DFT results

Ir(111) (clean surface), N atom (bonded to H and 2 C, and to Ir of the surface) of intact adsorbed HNEtMe, coverage 0.98 per nm² by PBEsol ΔSCF on r2SCAN+rVV10 geometries (remark: its lab check passed, but had no case like this) -> N 1s BE (vs. EF, one-point calibration to experiment) 399.81 eV
TaN(100) (cubic, clean, distorted), surface N atom (bonded to 5 Ta, and to Si of the adsorbate; 0.6 Å below the adsorbate-free surface's top heavy atom) beside intact adsorbed SiH2(NEt2)2, coverage 0.65 per nm² by PBEsol ΔSCF on r2SCAN+rVV10 geometries (remark: its lab check passed, but had no case like this; the thin slab distorts; the surface is metastable, as it has a lower form; the slab is probably too thin, so it may be 0.4 eV off) -> N 1s BE (vs. EF, one-point calibration to experiment) 398.17 eV, XPS chemical shift of N 1s from the substrate component -0.47 eV
OH-terminated m-HfO₂(-111) (terminal OH: 2.3 nm⁻², bridging OH: 2.3 nm⁻²), N atom (in C12H30N4W; bonded to 2 C and W, and to Hf of the surface; N-C 1.47 Å, N-W 2.14 Å, N-surface Hf 2.43 Å) of reacted W(NtBu)2(NMe2)2 (turned into C12H31N4OW (with OH from the slab, on Hf and O)), coverage 0.57 per nm² by HSE06 ΔSCF on r2SCAN+rVV10 geometries (remark: its lab check passed, but had no case like this; other products may be lower) -> N 1s BE (vs. E_vac of the adsorbate-free surface, one-point calibration to experiment) 403.46 eV
pristine β-Si₃N₄(10-10), surface N atom (bonded to 3 Si; 2.0 Å below the adsorbate-free surface's top heavy atom) beside reacted BCl3 (split into BCl2 (on N) and Cl (on Si)), coverage 0.76 per nm² by r2SCAN ΔSCF on r2SCAN+rVV10 geometries (remark: its lab check passed, but had no case like this; other products may be lower) -> N 1s BE (vs. E_vac of the adsorbate-free surface, one-point calibration to experiment) 403.49 eV, XPS chemical shift of N 1s from the substrate component -0.03 eV, initial-state contribution to the N 1s core-level shift relative to the substrate peak 0.15 eV, final-state component of the N 1s CLS (referenced to the substrate line) -0.18 eV
bare α-quartz SiO₂(0001), closed by siloxane bridges, N atom (in C2H6N; bonded to 2 C, and to Si of the surface) of the adsorbed product of the step SiMe3(NMe2) → SiMe3* + NMe2*, coverage 0.70 per nm² by PBEsol ΔSCF on r2SCAN+rVV10 geometries (remark: its lab check passed, but had no case like this; the product may have lower forms) -> N 1s BE (vs. E_vac of the adsorbate-free surface, one-point calibration to experiment) 404.28 eV
W(110)-(2×1)-O (θ = 1/2, 3-fold hollow sites), N atom (in C2H6N; bonded to 2 C, and to 2 W of the surface) of the adsorbed product of the step SiMe3(NMe2) → SiMe3* + NMe2*, coverage 0.88 per nm² by r2SCAN ΔSCF on r2SCAN+rVV10 geometries (remark: its lab check passed, but had no case like this; the product may have lower forms) -> N 1s BE (vs. EF, one-point calibration to experiment) 398.45 eV
(NH₂ + H)/AlN(10-10) (one Al-NH₂ bond per top Al, one N-H bond per top N), N atom (in C3H10AlN2O; bonded to 2 H and N; accepting 2 H bonds from N) of the adsorbed product of the step N-AlMe(OiPr)* + N2H4 → N-Al(OiPr)(NHNH2)* + CH4 (earlier: AlMe2(OiPr) monomer binds at N-H and loses Me as CH4), coverage 1.08 per nm² by r2SCAN ΔSCF on r2SCAN+rVV10 geometries (remark: its lab check passed, but had no case like this; the product may have lower forms) -> N 1s BE (vs. E_vac of the adsorbate-free surface, one-point calibration to experiment) 404.40 eV, XPS chemical shift of N 1s from the substrate component 3.54 eV, initial-state contribution to the N 1s core-level shift relative to the substrate peak 1.96 eV, final-state component of the N 1s CLS (referenced to the substrate line) 1.58 eV
Pt(111) (clean surface), N atom (in C2H6N; bonded to 2 C, and to 2 Pt of the surface) of the adsorbed product of the step SiMe3* → SiMe2* + Me* (earlier: SiMe3(NMe2) dissociates at its bond to NMe2), coverage 0.94 per nm² by r2SCAN ΔSCF on r2SCAN+rVV10 geometries (remark: its lab check passed, but had no case like this; the program warned about the relaxation's electronic state; the product may have lower forms) -> N 1s BE (vs. EF, one-point calibration to experiment) 398.50 eV